Simulation summary

With DFT (PBEsol), we obtain for Re substituting for Ga (3-fold site) in FeGa3 (space group P42/mnm) (1 in 24) (remark: doubtful: the moment doesn't fit the electron count, so bands are partly filled on this k-mesh) a cell spin magnetic moment of 1.8 μ_B and a maximum atom-resolved spin moment of 0.380 μ_B.

Calculations on the orthorhombic Ni4Al(001) surface (space group Imma) (slab thickness = 11.9 Å) with DFT (PBEsol) yield an electron work function of 4.40 eV.

With WC, we obtain for the point defect N_O in tetragonal BaIn2O4 (space group I4_1/amd) (substituted fraction x = 1/16) (remark: doubtful: it includes the strain energy of another functional's geometry) a substitution energy of 4.39 eV.

Calculations on the (101) surface of WNi3Zn2 (space group P4/mmm) (10.3 Å film) with MS0 yield an electron work function of 4.40 eV.

With TASK, we obtain for güggenite (MgCu2O3) a density of states N(E) averaged over approximately EF ± 0.4 eV of 0.343 states/eV per atom.

With SCAN+rVV10, we obtain for the rhombohedral Au2GeSb(11-20) surface (space group R-3m) (slab thickness = 5.9 Å) a density of states N(E) averaged over approximately EF ± 0.2 eV of 0.531 states/eV per atom.

Calculations on the tetragonal CoPdNi2(100) surface (space group I-4m2) (slab thickness = 7.1 Å) with PBEsol+DMFT yield a largest lasting magnetic moment of any d shell in the paramagnetic regime of 1.799 μ_B and a largest instantaneous d-shell magnetic moment of 1.936 μ_B.

With DFT (PBEsol), we obtain for SrRhGa6 (space group P4/mmm) a density of states N(E) averaged over approximately EF ± 0.4 eV of 0.337 states/eV per atom.

With MS-PBEl, we obtain for Mg6In2Ga (space group Immm) a density of states N(E) averaged over approximately EF ± 0.4 eV of 0.354 states/eV per atom.

With r2SCAN meta-GGA, we obtain for the tetragonal LaAuN(100) surface (space group P4/nmm) (slab thickness = 3.6 Å) an electron work function of 2.09 eV.

Calculations on the point defect Cr_Si in tetragonal Ta2Si (space group I4/mcm) (substituted fraction x = 1/8) with r2SCAN meta-GGA yield a lattice parameter a of 6.188 Å, a c lattice constant of 5.041 Å, an average distance from the dopant site to its 10 nearest neighbors of 2.584 Å and a relative change in volume per atom of 0.473 %.

Calculations on orthorhombic WCrO4 (space group Cmmm) with DFT (PBEsol) (remark: not the ground state) yield a density of states N(E) averaged over approximately EF ± 0.2 eV of 0.220 states/eV per atom, a spin polarization near EF of 13.35 % and a maximum atom-resolved spin moment of 2.450 μ_B.

Calculations on the point defect Y_La in tetragonal LaIrAl6 (space group P4/mmm) (substituted fraction x = 1/4) with optB88-vdW (remark: doubtful: it includes the strain energy of another functional's geometry) yield a substitution energy of 0.47 eV.

Calculations on the orthorhombic LaTaO4(110) surface (space group Cmc2_1) (slab thickness = 7.6 Å) with r2SCAN meta-GGA yield a conduction band minimum below the vacuum level of 1.55 eV.

Calculations on the tetragonal Mn2GaGe(110) surface (space group I4mm) (slab thickness = 7.7 Å) with DFT (PBEsol) (remark: doubtful) yield a density of states N(E) averaged over approximately EF ± 0.2 eV of 0.554 states/eV per atom, a spin polarization near EF of 19.82 % and a maximum atom-resolved spin moment of 0.882 μ_B.

Calculations on monoclinic TiWO4 (space group C2/m) with vdW-DF3-opt2 yield a theoretical bandgap energy of 0.00 eV.

Calculations on monoclinic Sb2SSe2 (space group C2/m) with r2SCAN+D3(BJ) yield a lattice parameter a of 6.888 Å, a lattice constant b of 3.977 Å, a c lattice constant of 9.777 Å, a density of 5.529 g/cm3, a mean nearest-neighbor separation of 2.800 Å and an average distance from Sb to its 6 nearest neighbors of 2.834 Å.

Calculations on the point defect Ga_Al in hexagonal NbNi2Al (space group P6_3/mmc) (substituted fraction x = 1/8) with r2SCAN+SOC yield a density of states N(E) averaged over approximately EF ± 0.4 eV of 0.528 states/eV per atom.

With DFT (PBEsol), we obtain for the point defect O_N (next to 3 Hf, 2 N and 3 Ti) in hexagonal HfZrTiN3 (space group P-6m2) (substituted fraction x = 1/24) a substitution energy of -1.67 eV.

With HSE06 hybrid DFT, we obtain for the point defect Hg_Zn (site 4 of 7) in monoclinic CdZn7S8 (space group Pm) (substituted fraction x = 1/14) (remark: doubtful: it includes the strain energy of another functional's geometry) a substitution energy of 1.57 eV.

With HSE06 hybrid DFT, we obtain for the hexagonal Au2CuSn3(11-20) surface (space group P6_322) (slab thickness = 3.7 Å) a theoretical bandgap energy of 0.00 eV.

Calculations on the point defect Ga_Zn in hexagonal YZnGe (space group P6_3/mmc) (substituted fraction x = 1/12) with r2SCAN meta-GGA yield a density of states N(E) averaged over approximately EF ± 0.4 eV of 0.245 states/eV per atom.

Calculations on the point defect Ca_Rb (10-fold site) in monoclinic Rb3As2 (space group C2/c) (substituted fraction x = 1/18) with HSEsol yield a density of states N(E) averaged over approximately EF ± 0.4 eV of 0.609 states/eV per atom.

Calculations on the point defect V_Tl[0] in rhombohedral Na2AgTlF6 (space group R3) (40-atom supercell, referenced to the pure elements) with r2SCAN meta-GGA yield a defect formation energy of 4.09 eV.